URh2O6 (space group P4_2/mnm) was studied in r2SCAN, where its atomic volume equals 11.8 Å^3/atom. CuPd3Er4 (space group Pmm2) was studied in r2SCAN, where its shear modulus G equals 29 GPa and its Young's modulus E equals 78 GPa. C54 titanium disilicide was studied in the RPA on two polymorphs (on r2SCAN's orbitals), where its E_RPA − E_RPA(other polymorph) equals 5 meV per atom. Interstitial hydrogen (H_i) in NbTaO4 (space group C2/m) was studied in r2SCAN, against HSE06's band edges, where its donor ionisation energy (E_C − E_D) equals 0.59 eV, its depth of the deepest CTL from the closest band edge equals 0.35 eV, its acceptor CTL w.r.t. VBM equals 0.35 eV and its H⁺ interstitial formation energy at the valence band edge equals 1.18 eV. InLuO3(11-20) surface (space group P6_3cm) was studied in r2SCAN (remark: with the H2O split), where its energy change upon H2O adsorption on a metal or metalloid ion equals -1.83 eV and its E_ads(H2O) − E_ads(NH3) on a metal or metalloid ion equals -0.76 eV. ZrHf3BN3 (space group Pm-3m) was studied in r2SCAN, where its atomic volume equals 12.2 Å^3/atom. Within G0W0@r2SCAN, zircon-type LuPO4 (space group I41/amd) is found to have a theoretical E_g,dir − E_g (G0W0, no excitonic effects) of 0.00 eV. Within r2SCAN, Li2GeF6 (lithium hexafluorogermanate) (space group P321) is found to have a total magnetic moment per atom of 0.00 μB/atom. Within r2SCAN+rVV10, Y4CN (space group Imma) is found to have a ρ_calc of 4.87 g/cm3, an energy relative to competing phases of 41 meV per atom, an E_coh per atom of 5.83 eV/atom and a density of states at the Fermi level of 0.58 per eV per atom. AlCa2F7 (space group Pnma) was studied in r2SCAN+U, scaled to measurement, where its Mn²⁺ luminescence energy from r2SCAN+U equals 2.33 eV. SnAg2Te2Se (space group Cmc2_1) was studied in r2SCAN+rVV10, where its formation energy equals -0.15 eV/atom. TlBO2 (thallium metaborate) (space group P4_1) was studied in r2SCAN, where its ρ_calc equals 6.35 g/cm3, its energy relative to competing phases equals -7 meV per atom and its E_coh per atom equals 5.46 eV/atom. Within r2SCAN+rVV10, Pd2YSr(100) surface (space group P2_1/m) is found to have a work function φ of 2.62 eV. Within RPBE, EuGe2-type strontium digermanide(01-11) surface is found to have a RPBE adsorption energy of H of -0.11 eV, a RPBE adsorption energy of N of 0.45 eV and a hydrogen adsorption energy minus nitrogen adsorption energy calculated with the RPBE functional of -0.56 eV. HfNi2Si (space group P6_3/mmc) was studied in r2SCAN (remark: with spin-orbit coupling), where its energy relative to competing phases equals 41 meV per atom. Within the study of adsorption in HSE06 (starting from r2SCAN's structures), Hf2CN(01-18) surface (space group R-3m) is found to have a H adsorption energy (HSE06) of -0.32 eV. Within r2SCAN, Cd3Ti3O(111) surface (space group Fd-3m) is found to have a specific surface energy of 0.82 J m-2. Tl3BSe3 (space group P2_1/m) was studied in r2SCANh, where its total magnetic moment per atom equals 0.00 μB/atom. InPbLiO4 (space group Imma) was studied in r2SCAN+rVV10, where its atomic volume equals 13.4 Å^3/atom. Within r2SCAN+rVV10, GaSiO3(100) surface (space group C2/c) is found to have an ionisation potential from a semi-local functional of 5.62 eV and a semi-local DFT electron affinity (EA) of 2.12 eV. Within r2SCAN+rVV10, Ge3Sb4O12 (space group I-43d) is found to have an atomic volume of 15.0 Å^3/atom. Ir2Mo(010) surface (space group Cmcm) was studied in r2SCAN, where its specific surface energy equals 2.94 J m-2. Within r2SCAN, FeMn4C2 (space group C2) is found to have a shear modulus G of 82 GPa and a Young's modulus E of 203 GPa. marshite (copper(I) iodide) was studied in r2SCAN+rVV10, where its ρ_calc equals 5.91 g/cm3, its energy relative to competing phases equals 26 meV per atom and its E_coh per atom equals 2.96 eV/atom. Experiment gives it a density of 5.62 g/cm³ (288 to 298 K) and a cohesive energy of 124.6 kcal/mol (298 K). Within r2SCAN+U+rVV10, MoBrCl3 (space group P-1) is found to have a bulk elastic modulus of 17 GPa. Within HSE06, In8As7P (space group F-43m) is found to have an atomic volume of 28.1 Å^3/atom. SnBa2Te3 (space group C2/c) was studied in r2SCAN+rVV10, where its bulk elastic modulus equals 32 GPa. Within HSE06, Ga27As26N (space group P1) is found to have a ρ_calc of 5.28 g/cm3 and an energy relative to competing phases of 30 meV per atom. LuAl7Si16O48 (space group P1) was studied in r2SCAN+rVV10, where its atomic volume equals 12.3 Å^3/atom. cotunnite-type calcium fluoride(011) surface was studied in r2SCAN, where its E_vac − E_VBM equals 8.36 eV. In experiments on CaF2 (Fm-3m), the ionisation energy is 11.96 eV (printed as work function, Fermi energy plus half the gap). Within r2SCAN, against HSE06's band edges, a missing oxygen atom (V_O) in TaTiGaO6 (space group P4_2nm) is found to have a depth of the deepest CTL from the closest band edge of 0.49 eV. Within r2SCAN, the (100) surface of MgIrGe (space group Pnma) is found to have a specific surface energy of 1.32 J m-2.